Computed values

We ran DD-PBE0 on HSE06 geometries on a tantalum dopant on a silicon site in zinc-blende Si0.5Ge0.5 (an ordered alloy, charge -1, spin 1, about Td symmetry, nucleus: Si with 4 Ge at 2.39 to 2.40 Å, 3.96 Å from the atom with the most spin, mean of 12 alike) and found that its N↑ − N↓ in the atom's Voronoi cell is 0.019 electrons.

When an O atom (bonded to C, and to 2 Mo of the surface; one of 2 alike) of intact adsorbed Co(CO)3(NO) on pristine molybdenum (110) substrate (coverage 0.89 per nm²) is calculated with PBEsol ΔSCF on r²SCAN+rVV10 geometries (remark: its lab check passed, but had no case like this), the O 1s binding energy (referenced to the Fermi level, calibrated to one measured line) is 531.54 eV.

When the gas-phase reaction of Si(CH3)3(N(CH3)2) with CH3SH giving Si(CH3)3(SCH3) and HN(CH3)2 is calculated with transition-state theory with Eckart tunneling on r²SCAN-D4//ωB97X-D3(BJ) (remark: the same calculation in ωB97M-V missed its lab check on rates; part of the path wasn't followed, so the barrier may be higher), the log10 k at 100 °C (high-pressure limit, k in cm³ molecule⁻¹ s⁻¹) is -26.8, the log10 k at 200 °C (high-pressure limit, k in cm³ molecule⁻¹ s⁻¹) is -24.5, the log10 k at 300 °C (high-pressure limit, k in cm³ molecule⁻¹ s⁻¹) is -22.9 and the log10 k at 400 °C (high-pressure limit, k in cm³ molecule⁻¹ s⁻¹) is -21.8.

We ran RPBE//r²SCAN+rVV10 on the reaction H2Se(g) → SeH* + H* (dissociative adsorption) at neighbouring atoms of two dimers in one row (bare Si and bare Si) on otherwise H-passivated Si(001)-2×1 surface (2.36 nm² cell) (remark: not checked against measurements) and found that its energy of adsorption before reaction, with negative values for bound states is -0.38 eV and its energy change on going from the separated reactants to the product is -2.52 eV.

When the reaction P=O + HCl → P(Cl)-OH of one molecule with one P=O bond in phosphosilicate glass with one P to eight Si (modelled as Si32P4O74) (at one 1.45 Å bond picked for a low transition state and for a low product, with the attacked P bonded to 4 O, and the double bond's O to 1 P) is calculated with transition-state theory on r²SCAN+rVV10 (remark: not checked against measurements; the glass is a bond-switching model; may be several orders of magnitude too high; rough, as the saddle's unstable mode wasn't resolved; a higher saddle may lie on the way; no tunnelling or back reaction), the common logarithm of the rate constant in s⁻¹ at T = 25 °C, given a molecule neighboring the bond is 11.1 and the log₁₀ k_eff (effective rate per bond in s⁻¹, equilibrium with 1 bar gas, 25 °C) is -11.7.

We ran HSE06-D3//r²SCAN+rVV10 on Sn(NMe2)4 adsorbed on bare monoclinic HfO2(001) (coverage 0.95 per nm², intact) (remark: not checked against measurements; the clean slab may have lower forms) and found that its E_ads (negative for stable adsorption) is -4.41 eV.

When a Br atom (in a molecule with no bond to the surface; bonded to 3 F) of intact adsorbed BrF3 on α-cristobalite SiO2(101) with 4.9 single silanols per nm² (coverage 0.61 per nm²) is calculated with r²SCAN ΔSCF on r²SCAN+rVV10 geometries (remark: not checked against measurements; less sure, as electrons probably drifted into a level that the hole pulls down), the Br 3d5/2 XPS peak shift in binding energy, referenced to Br with 3 bonded F neighbours in BrF3 vapour is -1.45 eV and the screening contribution to the Br 3d5/2 binding energy shift with respect to Br bound to 3 F atoms in gaseous BrF3 is -1.35 eV.

When a-HfO2/a-SiO2 interface with a nearby oxygen vacancy (1.4 Å into the amorphous SiO2 from interface 2, total charge +1, reaction: H in the O vacancy → the vacancy + H on a nearby anion) is calculated with HISS + transition-state theory with a kT/h prefactor (remark: one path at one site in one model; an end point may not be fully relaxed; may include a change elsewhere in the stack; more than one step, with one saddle converged; not checked against measurements), the base-10 logarithm of the reverse rate constant (s⁻¹) including zero-point energy at 125 °C is -15.4 and the base-10 logarithm of the reverse rate constant (s⁻¹) including zero-point energy at 400 °C is -3.6.

When an O atom (neighbours In at 2.12 Å (which has 6 O), In at 2.15 Å (6 O), In at 2.21 Å (6 O)) in amorphous In2O3 (defect-free, quenched sample 5, 1 eV broadening, energy scale calibrated to ZnO's measured peak) is calculated with LAK with a full core hole on r²SCAN geometries (remark: not checked against measurements; a learned potential made the glass), the O K-edge XAS peak cross-section (1st of 2 peaks) is 1.25 Mb and the oxygen K-edge photoabsorption cross section at peak 2 of 2 is 0.68 Mb.

When HCOO on acac-precovered Ir(111) (1.9 acac/nm²) (1.61 nm² cell, acac: acetylacetonate) is calculated with RPBE//rev-vdW-DF2 (remark: the same calculation in rev-vdW-DF2 missed its lab check on clean surfaces; the clean surface's cell may differ in width), the change in E_ads with respect to the pristine surface (positive = less strongly bound) is 0.07 eV.

When a surface Zn atom (bonded to 3 S, and to Cl of the adsorbate; 0.3 Å below the adsorbate-free surface's top heavy atom) beside intact adsorbed SiMe3Cl on bare zinc-blende ZnS(110) (coverage 0.82 per nm²) is calculated with r²SCAN ΔSCF on r²SCAN+rVV10 geometries (remark: its lab check passed, but had no case like this), the XPS chemical shift of Zn 2p3/2 from the substrate component is 0.06 eV, the Zn 2p3/2 core-level shift excluding final-state screening, relative to the same line of the substrate is -0.19 eV and the final-state contribution to the Zn 2p3/2 core-level shift relative to the substrate peak is 0.25 eV.

We ran HSE06 ΔSCF on r²SCAN+rVV10 geometries on a surface Ga atom (bonded to H and 3 O; 0.1 Å above the adsorbate-free surface's top heavy atom) beside reacted H2 (split into H (on Ga) and H (on O)) on bare β-Ga2O3 (010) surface (coverage 0.73 per nm²) (remark: its lab check passed, but had no case like this; the surface is metastable, as it has a lower form; its calibration, in a metal, may not carry over; other products may be lower) and found that its Ga 2p3/2 binding energy (referenced to the vacuum level of the adsorbate-free surface, calibrated to one measured line) is 1122.36 eV.

We ran r²SCAN+rVV10 on an O atom (bonded to H and C; donating an H bond to N) of intact adsorbed hexafluoroacetylacetone (enol) on bare, unpassivated (10-10) GaN (coverage 1.01 per nm²) (remark: at best metastable, as a reacted form is lower) and found that its d_O-H is 1.05 Å, its d_O-C is 1.37 Å, its r(H···N) as hydrogen-bond donor is 1.52 Å and its vertical distance above the highest heavy atom of the adsorbate-free surface is 1.9 Å.

We ran LAK on r²SCAN geometries on an H atom (no metal; nearest O at 2.59 and 3.43 Å; H at 0.747 Å) at an O vacancy with two H 3.0 Å away (charge +1; as H2; the missing O was bonded to 1 Ga and 2 Zn; the metals nearest to the vacant site are Ga at 1.8 Å, Zn at 2.6 Å, Zn at 2.8 Å, In at 3.1 Å and Ga at 3.7 Å) in amorphous InGaZnO4 with a low mass density of 4.75 g cm⁻³ (remark: not checked against measurements; a learned potential made the glass; the structure isn't a minimum in HSE06; this form is never the stable one in HSE06) and found that its ¹H isotropic hyperfine coupling constant is 5.2 MHz, its principal ¹H hyperfine coupling constant of least magnitude is 3.8 MHz, its principal ¹H hyperfine coupling constant of intermediate magnitude is 4.5 MHz and its principal value of A(¹H) with the largest magnitude is 7.4 MHz.

When Pca2₁ Hf0.5Zr0.5O2 with 6.25% Y on cation sites and 3.12% H on anion sites (stress-free, one quasi-random Hf15Zr15Y2O62H2 cell) is calculated with HSE06 (remark: not checked against measurements), the calculated E_gap (counting any defect levels) is 5.7 eV.

We ran HISS on V_C near the SiO2/4H-SiC(1-100) interface (2.0 Å into the 4H-SiC from interface 1, at a site bonded to 4 Si) (remark: one site in one model; a metastable level in HSE06; the same calculation in HSE06 missed its lab check) and found that its defect level (0/-1) above EV of 4H-SiC is 3.28 eV and its defect level (-1/-2) above EV of 4H-SiC is 3.26 eV.

When the reaction Al(CH3)2BrCl* → Al(CH3)2Br* + Cl* on Al-terminated D023-ZrAl3(110) is calculated with rev-vdW-DF2 (remark: this method puts whole depositions too far uphill), the energy change of the surface reaction, each species adsorbed on its own is -0.44 eV.

When Hf on Ga's site near the interface of amorphous Al2O3 on β-Ga2O3(-201) (2.3 Å into the β-Ga2O3 from interface 1) is calculated with HISS (remark: one site in one model; shallow levels aren't counted), the stable charge across the gap of β-Ga2O3 is 1 e.

We ran detailed balance with unit sticking on rev-vdW-DF2 on SiHF3 adsorbed on the Co/Si termination of CoSi2(110) (remark: this method missed its lab check on binding energies) and found that its log10(kd/s⁻¹) for desorption at 200 °C is 13.3, its log10(kd/s⁻¹) for desorption at 300 °C is 13.5 and its log10(kd/s⁻¹) for desorption at 400 °C is 13.6.

When the reaction ZnEt2 → ZnEt* + Et* (dissociative adsorption) on bare Ge(100), with buckled dimers (p(2×2)) (1.28 nm² cell) is calculated with rev-vdW-DF2//r²SCAN+rVV10 (remark: not checked against measurements), the energy of adsorption before reaction, with negative values for bound states is -0.65 eV, the energy change on going from the separated reactants to the product is -1.90 eV and the reaction energy for the lowest-energy site found, from separated reactants to product is -1.97 eV.

When the gas-phase dissociation MnCp(C2Me2)(CO) → MnCp(C2Me2) + CO (C2Me2: 2-butyne) is calculated with PBE0-D3(BJ)//ωB97X-D3(BJ) (remark: not checked against measurements; a ground state's spin is unsure), the bond dissociation energy D_0 is 0.44 eV.

When the Ni_Si substitutional defect at the coherent heterointerface of C54 TiSi2(001) and α-quartz SiO2(0001) (O-terminated) (substituting for Si 0.4 Å from the interface plane, towards the SiO2, one solute atom per 0.59 nm², matched at 1:1 surface cells, rotated by 0.1°, SiO2 strained by -2.9% and -3.4%, with a the shortest axis and c the longest) is calculated with r²SCAN (remark: not checked against measurements; an idealized interface, with no sites tried inside the SiO2), the segregation energy relative to a substitutional site in bulk TiSi2 (negative = favorable segregation) is -1.58 eV.

When upward diffusion of subsurface fluorine at the Ni/Si-terminated (111) facet of NiSi (axes b < a < c, the most weakly bound atom of an adsorbed layer of 10.4 F atoms/nm² (8 per cell), with the others left on the surface, from its most stable site up to 2.15 Å deep to that on the surface) is calculated with BEEF-vdW on rescaled rev-vdW-DF2 geometries (remark: not checked against measurements; metastable, as a structure with another adatom moved lies lower; the saddle leads to a state with another adatom moved), the ZPE-uncorrected overall barrier is 0.20 eV.

When diffusion of the pair of substitutional Zr and a vacancy on Si sites along the (211) twin boundary in C11b WSi2 is calculated with RPBE (remark: not checked against measurements; may be too low, as the bulk's cell is small), the E_seg relative to the same defect in bulk WSi2 (negative = bound) is -2.85 eV.

We ran r²SCAN molecular dynamics on one impact of a neutral 50 eV Ar atom on pristine ruthenium (0001) surface (incident along the normal, on a line that passes 0.77 Å from Ru at the top and 1.30 Å from Ru 2.0 Å below the top, slab at 0 K, depths below the host's highest atom, negative above it) (remark: one trajectory, not a mean) and found that its Ek(projectile) at t = 24.4 fs is 16.00 eV, its Ek(projectile) at t = 31.5 fs is 13.32 eV, its Ek(projectile) at t = 48.6 fs is 15.01 eV, its Ek(projectile) at t = 63.4 fs is 16.73 eV, its Ek(projectile) at t = 70.6 fs is 16.87 eV and its Ek(projectile) at t = 85 fs is 16.89 eV.

When Si GB diffusion, Σ13 (510)[001] symmetric tilt boundary in bcc W is calculated with r²SCAN (remark: this method missed its lab check; may depend on the cell's width), the migration energy of the Si–vacancy pair on W sites along [001] is 2.58 eV and the diffusion barrier of the Si interstitial or interstitialcy along [1-50] is 5.48 eV.

We ran r²SCAN on a tungsten dopant on a nickel site in NiSi2 (Fm-3m) (remark: not checked against measurements; the real crystal may never be dilute in its defects; may not be converged with the cell's size) and found that its formation energy above that of the most favorable W site, at the Ni-rich extreme where the formation energy of a native defect falls to zero is 0.39 eV.

When the reaction RhCl3* → RhCl2* + Cl* on Al/Rh-terminated RhAl(110) precovered with 11.9 H per nm² (1.01 nm² cell) is calculated with rev-vdW-DF2 (remark: this method missed its lab check on clean surfaces' barriers), the transition-state energy relative to that on the clean surface, both referenced to the gas phase is 0.54 eV.

We ran r²SCAN on decohesion at a (111) layer of palladium atoms substituting for rhodium in Rh (Fm-3m) (4.0 Pd per nm² or 1 per 4 primitive cells of the plane, neutral cell, cut between atomic planes 2.19 Å apart, with Pd on the relaxed surface after cleaving) (remark: r2SCAN probably overstates the clean faces' magnetism) and found that its Pd Bader charge is -0.10 e, its shortest Pd-Rh interatomic distance is 2.691 Å and its vertical position of Pd with respect to the outermost host atom (positive outward) is 0.14 Å.

We ran r²SCAN molecular dynamics on a PKA on the Al sublattice of AlAs (F-43m) (bonded to 4 As, 144-atom cell at 0 K, kicked about 3° off [100], 53° from pointing at a bonded neighbour, on a line that passes 1.8 Å from the As atom 4.3 Å ahead, one trajectory after a recoil of 24.8 eV) and found that its PKA displacement at t = 3.39 fs is 0.45 Å, its PKA displacement at t = 5.13 fs is 0.67 Å, its PKA displacement at t = 7.81 fs is 1.01 Å, its PKA displacement at t = 10.6 fs is 1.34 Å, its PKA displacement at t = 16.37 fs is 2.02 Å and its PKA displacement at t = 24.07 fs is 2.92 Å.

We ran CCSD(T)//ωB97X-D3(BJ) on the gas-phase dissociative electron attachment e⁻ + AlMe2(dmp) → AlMe(dmp) + CH3⁻ (dmp: 3-dimethylaminopropyl) (remark: not checked against measurements) and found that its thermodynamic energy threshold E_thr at 0 K is 3.60 eV.

We ran ωB97M-V without VV10//ωB97X-D3(BJ) on gaseous Fe(dmbd)(CO)3 (name: tricarbonyl(2,3-dimethylbutadiene)iron) (remark: not checked against measurements) and found that its electronic contribution to the mean static polarizability is 20.9 Å³.